Calculated properties

AuSb4Sn5 in #139 by DFT-PBEsol → calculated band gap 0.00 eV
MgHf2C in R3m, (11-20) surface, 9.8 Å film by BEEF-vdW → calculated band gap 0.00 eV